Computed values

hafnon (HfSiO4), defect pair of an oxygen monovacancy and boron at the silicon position, charge 0, Cs symmetry, local vibrational mode: the highest of 2; PBEsol at r2SCAN's lattice (remark: its lab check passed, but had no case like this); harm. freq.: 1205 cm-1
bare Mo(110), N atom (in C10H24N3W; bonded to C and W, and to Mo of the surface) of reacted W(NtBu)2(NMe2)2 (split into C10H24N3W (on Mo) and C2H6N (on Mo)), coverage 0.65 per nm²; PBEsol ΔSCF on r2SCAN+rVV10 geometries (remark: not checked against measurements; other products may be lower); core-level N 1s binding-energy shift (relative to N bonded to C and W in gaseous W(NtBu)2(NMe2)2, after adding the adsorbate-free surface's work function): -0.01 eV
single Cl adatom on a WS2 monolayer; transition-state theory on HSE06//r2SCAN+rVV10 (remark: the same calculation in r2SCAN+rVV10 missed its lab check on barriers; the prefactor is assumed, and may be tenfold off); hopping rate per path in the easiest direction at 25 °C: 1.6e+08 s⁻¹; hopping rate per path in the easiest direction at 100 °C: 1.6e+09 s⁻¹; hopping rate per path in the easiest direction at 250 °C: 2.6e+10 s⁻¹; hopping rate per path in the easiest direction at 400 °C: 1.3e+11 s⁻¹
Ga-Zn-O in the amorphous phase (Ga:Zn at. ratio 1:2), Zn atom (with a share of the trapped electrons; neighbours O at 2.02, 2.07 and 2.17 Å; nearest metal Zn at 2.40 Å; 3.74 Å from the defect) at interstitial H (charge -1; as a hydroxyl; nearest metals Ga at 2.4 Å, Ga at 2.5 Å, Zn at 2.8 Å, Ga at 2.8 Å and Zn at 3.3 Å); r2SCAN (remark: not checked against measurements; a learned potential made the glass; it may ionize in a larger cell; metals trap two of the electrons, and in HSE06 such forms are almost never as stable as charge +1; includes a lasting rearrangement of the glass; without the cell's charged background, about 0.2 eV higher per unit of positive charge; with the core hole its sign may differ); initial-state Zn 1s binding energy relative to the average for zinc in the defect-free film: 0.10 eV; initial-state contribution to the Zn 1s binding energy shift, referenced to the same atom with no defect present: 0.37 eV
gaseous CuCl2, name: copper dichloride; binary-encounter-Bethe (BEB) theory on G0W0 levels//ωB97X-D3(BJ) (remark: not checked against measurements); ⟨σ_ion v⟩ for Maxwellian electrons at kT_e = 2 eV: 1.5e-16 m³/s; ⟨σ_ion v⟩ for Maxwellian electrons at kT_e = 3 eV: 1.5e-15 m³/s; ⟨σ_ion v⟩ for Maxwellian electrons at kT_e = 5 eV: 1.1e-14 m³/s; ⟨σ_ion v⟩ for Maxwellian electrons at kT_e = 10 eV: 6.2e-14 m³/s
B2H6 adsorbed on bare wurtzite ZnO(10-10), coverage 0.75 per nm², reacted: 1 of its B on 1 O, 1 of its H on 1 Zn, 1 of its B on 1 Zn, rearranged, and in the adsorbate 1 B-H bond opened; r2SCAN+rVV10 (remark: not checked against measurements; other products may be lower); adsorption energy with surface reaction, referenced to the gas-phase molecule (exothermic negative): -1.77 eV
Mn segregated to the coincidence interface between Ir(111) and N-terminated wurtzite AlN(000-1), one impurity atom per 0.77 nm², near-coincidence match of 4:3 surface cells, in-plane rotation 30°, misfit accommodated by straining AlN 1% and 1%; r2SCAN (remark: not checked against measurements; an idealized interface, with no sites tried inside the AlN; the fracture surfaces are metastable; includes a transfer of charge that parted faces wouldn't have); free-surface segregation energy of a substitutional solute in bulk iridium, segregated to the AlN fracture surface (negative if bound): -1.43 eV
[Sn(OH)6]2- + C6H8O7 = [Sn(C6H5O7)(OH)3]2- + 3 H2O (aqueous), ligand, in any protonation state: citrate; ωB97M-V/C-PCM//B3LYP-D4 with no outer waters (remark: not checked against measurements, and ωB97M-V/SMD's mean absolute error on binding constants is 9.3 log units); log_10 K (25 °C): 30.4
bare Si(001)-2×1 surface, reaction H2S(g) → SH* + H* (dissociative adsorption) at facing atoms of two dimer rows (bare Si and bare Si), in-plane supercell area 2.36 nm²; r2SCAN+rVV10; ZPE(TS) − ZPE(adsorbed state): -0.10 eV; zero-point vibrational energy (ZPVE) correction to the TS energy, relative to the separated reactants: -0.02 eV; zero-point energy correction to the adsorption energy before reaction: 0.08 eV
4H-SiC, gold interstitial, 4H polytype, charge +2, spin 1/2, about Cs symmetry, nucleus: C with 4 Si at 1.86 to 1.89 Å, 2.85 Å from the atom with the most spin, mean of 2 alike; HSE06; ¹³C isotropic hyperfine parameter a_iso: 11.0 MHz; axial component b of the carbon-13 hyperfine tensor (A∥ = a + 2b): 4.98 MHz; spin density integrated over the atom's Voronoi cell: 0.044 electrons; s-orbital spin population in the atom's PAW sphere: 0.003 electrons; site-projected net spin of p character (PAW sphere): 0.026 electrons
bare rutile GeO2(110), reaction Ge(HCOO)4* + 4 H* (on O) → Ge vacancy holding 4 H + Ge(HCOO)4(g) at a top Ge atom (originally bonded to 5 O), 1.43 nm² cell; HSE06-D3(BJ)//r2SCAN+rVV10 (remark: not checked against measurements; a state may be metastable; sensitive to the slab's thickness); desorption energy (E_des) of the etch product: 2.63 eV
H interstitial in amorphous In-Sn-Zn-O (In:Sn:Zn = 1:1:1), 150-atom supercell, sample 5; HSE06 (relaxed in HSE06) (remark: a learned potential made the glass; the activation energy is too high, to judge by measurements on In-Ga-Zn oxides); long-range diffusion barrier relative to the most stable site, q = +1: 1.49 eV
α-Al2O3 [R-3c], interstitial Al, charge -1, C1 symmetry, atom: the defect's Al, with 3 O and 2 Al as neighbours; PBEsol at r2SCAN's lattice (remark: the structure may be metastable in r2SCAN); highest single-atom vibrational wavenumber with all other atoms frozen: 519 cm-1
beta-Ga2O3, defect pair of silicon at the gallium position and calcium at the gallium position, charge +1, spin 1/2, on the Ga site with 4 O at a mean 1.84 Å and the Ga site with 6 O at a mean 2.00 Å, about C1 symmetry, nucleus: O with 3 Ga at 1.84 to 1.96 Å, 2.84 Å from the atom with the most spin; PBEsol on HSE06 geometries; isotropic ¹⁷O hyperfine constant A_iso: -8.40 MHz; anisotropic part b of the ¹⁷O hyperfine interaction (A∥ = a_iso + 2b): -14.5 MHz; C_Q(¹⁷O): 3.56 MHz; spin density integrated over the atom's Voronoi cell: 0.092 electrons
stepped Ru(10-15) with one Ru atom at a depth of 3.9 Å replaced by Zr; rev-vdW-DF2 (remark: this method missed its lab check on pure metals); formation energy of substitutional Zr on the Ru site (referenced to the elemental solids): -0.61 eV
silanol-terminated SiO2 (α-cristobalite, (101) face) with 4.9 single ≡Si–OH sites per nm², C atom (in C2H6OSSb; bonded to 2 H, O and C) of the adsorbed product of the step O-Sb(OEt)2* + H2S → O-Sb(OEt)(SH)* + EtOH (earlier: Sb(OEt)3 binds at O-H and loses OEt as EtOH), θ = 0.61 nm⁻²; PBEsol ΔSCF on r2SCAN+rVV10 geometries (remark: its lab check passed, but had no case like this; the product may have lower forms; less sure, as electrons probably drifted into a level that the hole pulls down); C 1s BE (vs. E_vac of the adsorbate-free surface, one-point calibration to experiment): 292.05 eV